Simulation summary

F₆I₂Mo (space group Fmm2, orthorhombic) / r2SCAN, for the best-conducting or the mean polarisation (remark: above a zero of ε1 at 3.10 eV that is too damped to count) / energy of the lowest plasmon for the best-conducting or the mean polarisation 4.39 eV
Ca₈PSr (space group P3̄m1, trigonal), wavelength: 532, thickness: 10 / PBEsol, for the best-conducting or the mean polarisation / energy of the lowest plasmon for the best-conducting or the mean polarisation 3.51 eV
MgPd₂Sn (space group Fm3̄m, cubic), wavelength: 633, thickness: 10 / PBE, for the best-conducting or the mean polarisation / energy of the lowest plasmon for the best-conducting or the mean polarisation 2.04 eV
AuGeSc (space group P6₃mc, hexagonal), wavelength: 633, thickness: 10 / PBEsol, for the best-conducting or the mean polarisation (remark: above a zero of ε1 at 0.27 eV that is too damped to count) / energy of the lowest plasmon for the best-conducting or the mean polarisation 14.00 eV
Al₃Ga₂Pt₃Si (space group Imm2, orthorhombic) / r2SCAN, for the best-conducting or the mean polarisation / energy of the lowest plasmon for the best-conducting or the mean polarisation 2.81 eV
Cl₂Rb₃ (space group R3̄m, rhombohedral), wavelength: 532, thickness: 10 / r2SCAN, for the best-conducting or the mean polarisation / energy of the lowest plasmon for the best-conducting or the mean polarisation 1.60 eV / photon energy at which transitions between bands give an ε2 of 1 for the best-conducting or the mean polarisation 6.89 eV
Al₁₆Li₆Pt₇ (space group Fm3̄m, cubic) / r2SCAN, for the best-conducting or the mean polarisation (remark: above a zero of ε1 at 1.84 eV that is too damped to count) / energy of the lowest plasmon for the best-conducting or the mean polarisation 17.21 eV
InMgSr (space group Pnma, orthorhombic) / r2SCAN, for the best-conducting or the mean polarisation / energy of the lowest plasmon for the best-conducting or the mean polarisation 10.65 eV
HgIn₂Se₂Ta (space group P6̄m2, hexagonal) / r2SCAN+rVV10, for the best-conducting or the mean polarisation / energy of the lowest plasmon for the best-conducting or the mean polarisation 14.53 eV
CaCu₄Zn₂ (space group I4/mmm, tetragonal) / r2SCAN, for the best-conducting or the mean polarisation / energy of the lowest plasmon for the best-conducting or the mean polarisation 12.52 eV
Pd2GaAl (space group Fm-3m), wavelength: 633, thickness: 10 / PBEsol, for the best-conducting or the mean polarisation (remark: above a zero of ε1 at 2.22 eV that is too damped to count) / energy of the lowest plasmon for the best-conducting or the mean polarisation 18.18 eV
Ag₂CaMg (space group Fm3̄m, cubic) / r2SCAN, for the best-conducting or the mean polarisation (remark: above a zero of ε1 at 4.17 eV that is too damped to count) / energy of the lowest plasmon for the best-conducting or the mean polarisation 7.67 eV
SrCu2Si (space group R-3m) / r2SCAN, for the best-conducting or the mean polarisation / energy of the lowest plasmon for the best-conducting or the mean polarisation 2.67 eV
ReTcTi (space group P3̄m1, trigonal) / r2SCAN, for the best-conducting or the mean polarisation (remark: above a zero of ε1 at 0.52 eV that is too damped to count) / energy of the lowest plasmon for the best-conducting or the mean polarisation 12.09 eV
rhodium monotelluride (RhTe) (space group Pm3̄m, cubic), wavelength: 633, thickness: 10 / PBEsol, for the best-conducting or the mean polarisation / energy of the lowest plasmon for the best-conducting or the mean polarisation 7.47 eV
O₂SbY₂ (space group I4/mmm, tetragonal) / r2SCAN, for the best-conducting or the mean polarisation / energy of the lowest plasmon for the best-conducting or the mean polarisation 2.30 eV